TiSi₁₁N₁₆ (Pm), (20-3) face
functional: r²SCAN
remark: may be polar
specific surface energy: 2.33 J/m²

Sr24W8PN31 (Cm), (001) surface
functional: r²SCAN
specific surface energy: 0.75 J/m²

sillimanite (Al₂SiO₅) (Pnma), (010) face
functional: r²SCAN
specific surface energy: 0.77 J/m²

NaWS₃ (P-1), (010) face
functional: r2SCAN+rVV10
specific surface energy: 0.25 J/m²

K₂La₅In₂Te₆ (P-3m1), (0001) face
functional: r2SCAN+rVV10
specific surface energy: 0.48 J/m²

CsRbC₂O₄ (P2₁/c), (010) face
functional: r2SCAN+rVV10
specific surface energy: 0.28 J/m²

HfZr3O (Pm-3m), (111) surface
functional: r2SCAN+rVV10
specific surface energy: 2.10 J/m²

LiNbO3-type ZnSnO₃, (11-26) face
functional: r²SCAN
remark: may be polar
specific surface energy: 1.64 J/m²

Zr3Ta2Ga3C (P63/mcm), (10-10) surface
functional: r²SCAN
specific surface energy: 1.97 J/m²

ZnWN₂ (P6₃/mmc), (0001) face
functional: r²SCAN
specific surface energy: 1.51 J/m²

La5Se4S4 (I-4), (130) surface
functional: r2SCAN+rVV10
specific surface energy: 0.55 J/m²

La₇Sc₈ThO₂₄ (P-1), (010) face
functional: r²SCAN
specific surface energy: 1.20 J/m²

V₂MoC₃ (C2/m), (131) face
functional: r²SCAN
specific surface energy: 1.26 J/m²

CaMgAl₂Si₂N₆ (P2₁), (201) face
functional: r²SCAN
specific surface energy: 1.98 J/m²

MgPa₂O₆ (P-31m), (0001) face
functional: r²SCAN
specific surface energy: 0.11 J/m²

NaBiSe₂ (P4₁2₁2), (101) face
functional: r²SCAN
specific surface energy: 0.25 J/m²

Ho₃Cu₃AlSi₂ (P-62m), (10-10) face
functional: r²SCAN
specific surface energy: 1.54 J/m²

YSc₃C₃ (R3c), (32-51) face
functional: r²SCAN
remark: may be polar
specific surface energy: 1.77 J/m²

CuGa₃O₆ (Cm), (20-1) face
functional: r2SCAN+U
specific surface energy: 0.98 J/m²

CuPt-ordered GaAlAs2 (R3m), (01-15) surface
functional: r²SCAN
remark: may be polar
specific surface energy: 1.05 J/m²

NaLi₆Pb₈Cl₂₄ (C2), (20-1) face
functional: r²SCAN
remark: perhaps lowered by a distortion
specific surface energy: 0.13 J/m²

alpha-MnAs (P63/mmc), (20-21) surface
functional: r²SCAN
specific surface energy: 1.19 J/m²

KNO3 (Pmmn), (101) surface
functional: r2SCAN+rVV10
specific surface energy: 0.29 J/m²

SnSi₉ (P2₁), (100) face
functional: r²SCAN
specific surface energy: 1.30 J/m²

NaNdS2 (R-3m), (10-14) surface
functional: r2SCAN+rVV10
specific surface energy: 0.59 J/m²

LaNi₂Zn₃ (Amm2), (011) face, NSP calculation
functional: r²SCAN
specific surface energy: 1.04 J/m²

W₂Cr₃Ga (P-3m1), (10-12) face
functional: r²SCAN
specific surface energy: 3.04 J/m²

LaNi2Ru3 (P6/mmm), (11-21) surface
functional: r²SCAN
specific surface energy: 1.94 J/m²

YNi₇O₁₂ (Im-3), (100) face
functional: r²SCAN
specific surface energy: 1.58 J/m²

GeAs₂O₅ (Pbcn), (110) face
functional: r²SCAN
specific surface energy: 0.19 J/m²

TiO2 (Pnnm), (100) surface
functional: r²SCAN
specific surface energy: 0.40 J/m²
expt.: TiO2 (rutile, P42/mnm): mean surface energy 2.2 J/m² (surface enthalpy)

CaMnGeO₅ (C2/c), (100) face
functional: r2SCAN+U
specific surface energy: 0.88 J/m²